Calculated properties

Crystal & Symmetry & System & Theory & Remark & Result & measured \\
\hline
B2In2PSb3 & #115 & - & PBEsol & - & elastic modulus C33 115.8 GPa; elastic modulus C44 35.02 GPa; Poisson's ratio from the Hill-averaged bulk and shear moduli 0.314; empirical Vickers hardness estimate 4.591 GPa; vL (polycrystal) 4.414 km s⁻¹; transverse sound velocity vt of the polycrystalline aggregate 2.299 km s⁻¹ & - \\
Ag12Bi3Sn & P4/mmm & - & PBEsol & without LO-TO splitting & highest Γ-point phonon frequency 144 cm⁻¹ & - \\
AgBr6K2Mn & #12 & antiferromagnetic order between adjacent (001) planes & HSE06 & - & calculated Eg 0.6 eV & - \\
IrSc3Zn2 & #139 & I4/mmm site ordering, fraction of unlike pairs = 67% & MS1 & doubtful: it includes the strain energy of another functional's geometry & total-energy difference E − E(ordered P4/mmm) -16.60 meV per atom & - \\
Hf3NbO8 & #65 & uniaxial [001] strain of +2%, laterally clamped & MACE-MPA-0 (machine-learned potential) & - & strain energy per atom 5.263 meV per atom; uniaxial tensile stress (negative in compression) 7.514 GPa & - \\
Br6CsOs & #166 & 1 GPa & LDA & - & maximum local spin moment 1.420 μB & - \\
Al3Ni2Pt & #123 & - & LDA & - & calculated Eg 0.0 eV & - \\
87R-silicon carbide & #160 & - & HSE06 & - & lattice constant a 3.074 Å; lattice parameter c 218.7 Å; crystallographic density Dx 3.238 g/cm3; average nearest-neighbor distance ⟨dNN⟩ 1.882 Å & a = 3.073, c = 211.12 Å (84R); SiC (α, P63mc): density = 3.2 g/cm³ (ceramic, sintered) \\
A15 Cr3Pt & - & - & r²SCAN & - & electronic DOS in a window of about ±0.2 eV centered on the Fermi energy 1.383 states/eV per atom & - \\
ilmenite-type ZnTiO3 & R-3 & -1% uniaxial strain along [0001] & r²SCAN & - & electron effective mass m* 3.19 mₑ & - \\
EuSrTi2O6 & I-42m & at 4 GPa & mBEEF & - & calculated Eg 0.0 eV & - \\
Pb3O4 (red lead) & #55 & [100] axis strained uniaxially by +1% & HSE06 & - & lattice constant a 7.218 Å; unit cell dimension b 9.930 Å; lattice parameter c 3.438 Å; crystallographic density Dx 9.241 g/cm3; average nearest-neighbor distance ⟨dNN⟩ 2.203 Å; d_min(O–first shell) 2.143 Å & unstrained Pb3O4 (minium, P42/mbc): density = 9.1 g/cm³ (given as specific gravity) \\
Br2Cl4Hf3 & #156 & (0001) plane strained biaxially by -2.25%, remaining dimensions unchanged & rev-vdW-DF2 & - & electron effective mass m* 0.49 mₑ & - \\
Ag3O2 & R-3m & - & r²SCAN & - & elastic modulus C33 64.64 GPa; elastic modulus C44 5.15 GPa; Poisson's ratio from the Hill-averaged bulk and shear moduli 0.435; vL (polycrystal) 2.720 km s⁻¹; transverse sound velocity vt of the polycrystalline aggregate 0.925 km s⁻¹; elastic Debye temperature θD 122.9 K & - \\
CGaTi2 MAX phase & - & [0001] axis strained uniaxially by -1.2% & PBEsol+DMFT & - & largest lasting magnetic moment of any d shell in the paramagnetic regime 0.093 μB; largest equal-time local magnetic moment of any d shell 1.548 μB; ratio of the quasiparticle effective mass to the band mass 1.107 & - \\
Hf2S5TeW & #156 & - & r²SCAN & doubtful: it includes the strain energy of another functional's geometry & heat of formation -1.2 eV atom⁻¹ & - \\
ZrMo2Se4Te2 & Cm & -1.5% biaxial strain in the (010) plane & HSE06 & - & calculated smallest valence-to-conduction band gap at the same k-point 0.553 eV & - \\
AlCu2InSe4 & #42 & - & PBEsol & - & lowest photon energy hν with α ≥ 10 μm⁻¹ 1.489 eV; 589 nm reflectivity 27.35 %; optical constant n at 589 nm 3.020; extinction coefficient at 589 nm 0.684; optical constant n at 193 nm 1.966; extinction coefficient at 193 nm 2.154 & - \\
Bi2CaO6Sn & #146 & - & SevenNet-l3i5 (machine-learned potential) & - & lowest zone-centre optic mode frequency (negative when imaginary) 75.63 cm⁻¹ & - \\
WZr2Mo2C5 & R3m & on the lattice of WTi2Mo2C5 & r²SCAN & - & average nearest-neighbor distance ⟨dNN⟩ 2.155 Å; mean distance between the zirconium site and the 6 closest atoms 2.236 Å & - \\
CaCuO2 & #65 & uniaxial [001] strain of +1.5%, laterally clamped & r²SCAN+D3(BJ) & - & electronic DOS in a window of about ±0.2 eV centered on the Fermi energy 0.272 states/eV per atom & - \\
In5GaSb5As & P3m1 & +0.75% biaxial strain in the (0001) plane & HSE12 & - & calculated smallest valence-to-conduction band gap at the same k-point 0.164 eV & - \\
CsRbSrH4 & Cmcm & - & PET-OMat-S (machine-learned potential) & - & GH 8.06 GPa; polycrystalline Young's modulus (Hill) 20.58 GPa; Poisson's ratio from the Hill-averaged bulk and shear moduli 0.276; vL (polycrystal) 3.010 km s⁻¹; transverse sound velocity vt of the polycrystalline aggregate 1.674 km s⁻¹; elastic Debye temperature θD 188.4 K & - \\
CuTlO2 & P-4m2 & - & r²SCAN & - & average volume per atom 14 Å3/atom & - \\
XeF2 (xenon difluoride) & #139 & 4 GPa & HSE06+D3 & without LO-TO splitting & highest Γ-point phonon frequency 530 cm⁻¹ & - \\
CdPb3S4 & #123 & - & HSE06 & - & calculated Eg 0.7 eV & - \\
P2S8Te & #12 & - & HSE06+D3 & - & average volume per atom 27 Å3/atom & - \\
AlMo5V4 & #123 & - & r²SCAN & - & crystallographic density Dx 8.122 g/cm3; average nearest-neighbor distance ⟨dNN⟩ 2.645 Å; lattice constant a 3.078 Å; lattice parameter c 15.34 Å; average distance from the V site to its first coordination shell 2.764 Å & - \\
Nb3Si2 & #127 & (100) plane strained biaxially by -1.6% & LAK & - & electronic DOS in a window of about ±0.2 eV centered on the Fermi energy 0.598 states/eV per atom & - \\
Ag2GaInO4 & #164 & - & SevenNet-0 (machine-learned potential) & - & lowest zone-centre optic mode frequency (negative when imaginary) 26.98 cm⁻¹ & - \\
In2Se (indium(I) selenide) & #164 & - & PBEsol & - & bulk modulus B0 37 GPa & - \\
Mg6Se5Te & #12 & - & HSE12s & - & calculated smallest valence-to-conduction band gap at the same k-point 1.759 eV & - \\